We ran DFT (PBEsol) on TiTaGe2Si2 (F222, #22) and found that its volume is 14.9 Å³ per atom.

We ran DFT (PBEsol) on Al3PAs2 (P63mc, #186) and found that its volume is 22.0 Å³ per atom.

When ZrMoCN (P3m1, #156) is calculated with DFT (PBE), the volume is 11.7 Å³ per atom.

When ZrWMo2S8 (Pmm2, #25) (-1% uniaxial strain parallel to [100]) is calculated with GFN1-xTB (tight binding) (remark: doubtful: it relaxed to a cell whose proportions differ from the given one's by over 8%), the volume is 18.3 Å³ per atom.

When InGaAl3As5 (R3m, #160) (ε_biax = +1.5% in the (0001) plane) is calculated with DFT (PBE), the volume is 25.3 Å³ per atom.

We ran rVV10+U on KLaSn2O6 (P4/mmm, #123) and found that its volume is 14.0 Å³ per atom.

When W2Nb3 (Fmmm, #69) is calculated with DFT (r2SCAN), the volume is 17.0 Å³ per atom.

When Ba2CrV2O9 (P21, #4) is calculated with PBE+U, the volume is 15.6 Å³ per atom.